{"formula": "L12 TaRh3", "sg": "Pm-3m", "expt.": "a = 3.86 Å (L1_2)", "xc": "r²SCAN", "cell length a [Å]": 3.864, "density [g/cm^3]": 14.10, "avg. NN distance r_NN [Å]": 2.732}
{"formula": "CsO2F2", "sg": "C2/m", "case": "on the lattice of RbO2F2", "xc": "HSE", "mean density of states in a window of roughly ±0.2 eV centred on E_F [states/eV per atom]": 0.532}
{"formula": "MgZnSe2", "sg": "R-3m", "xc": "SevenNet-l3i5 (machine-learned potential)", "elastic tensor component C11 [GPa]": 99.92, "elastic tensor component C12 [GPa]": 65.01, "elastic tensor component C13 [GPa]": 43.35, "elastic tensor component C33 [GPa]": 115.5, "elastic tensor component C44 [GPa]": 9.48}
{"formula": "TaNbPt2S6Se2", "sg": "Cm", "case": "-3% biaxial strain in the (001) plane", "xc": "rVV10", "lowest optical-branch frequency at the BZ center (negative for an imaginary mode) [cm-1]": 66.13}
{"formula": "TaNbNi", "sg": "Cmmm", "xc": "GGA-PBEsol", "ΔH_f [eV atom⁻¹]": -0.12}
{"formula": "WAlSe4", "sg": "C2/m", "xc": "PET-MAD-S 1.6 (machine-learned potential)", "remark": "without LO-TO splitting", "highest phonon wavenumber at q = 0 (without LO–TO splitting) [cm-1]": 357}
{"formula": "Lu2CCl2", "sg": "R-3m", "case": "at 4.5 GPa", "xc": "SevenNet-l3i5+D3(BJ) (machine-learned potential)", "lowest optical-branch frequency at the BZ center (negative for an imaginary mode) [cm-1]": 84.47}
{"formula": "Ta2GeSi3", "sg": "P4mm", "xc": "r2SCAN+SOC", "ΔH_f [eV atom⁻¹]": -0.30}
{"formula": "Au2InSn", "sg": "I-4m2", "xc": "GGA-PBEsol", "ab-plane ρ × λ [10⁻¹⁶ Ω m²]": 10.36, "ρ_0 × λ (∥ c) [10⁻¹⁶ Ω m²]": 11.48}
{"formula": "HfPt2Se4Te2", "sg": "P-3m1", "case": "on the lattice of TiPt2Se4Te2", "xc": "rVV10", "lowest optical-branch frequency at the BZ center (negative for an imaginary mode) [cm-1]": 27.09}
{"formula": "Nb2AuC", "sg": "R-3m", "case": "+1.5% biaxial strain in the (10-10) plane, other dimensions held", "xc": "r²SCAN", "mean density of states in a window of roughly ±0.2 eV centred on E_F [states/eV per atom]": 0.502, "Fermi velocity averaged over the Fermi surface [10⁵ m/s]": 4.787, "E_strained − E_unstrained [meV/atom]": 9.455, "mean in-plane stress σ_∥ (positive = tensile) [GPa]": 6.521}
{"formula": "TiCoNiAl", "sg": "Pmmm", "xc": "DFT-LDA", "theoretical energy gap [eV]": 0.00}